DFT results

- MgZn7Se8 (F-43m, cubic), substitutional niobium on the magnesium site (Nb_Mg), ordered alloy: HSE06 distance from the Nb atom to its nearest neighbour, Se (charge +3) 2.40 Å, displacement of the Nb atom from the lattice site (charge +3) 0.03 Å, distance from the Nb atom to its nearest neighbour, Se (charge +2) 2.47 Å, displacement of the Nb atom from the lattice site (charge +2) 0.03 Å, distance from the Nb atom to its nearest neighbour, Se (charge +1) 2.51 Å, displacement of the Nb atom from the lattice site (charge +1) 0.02 Å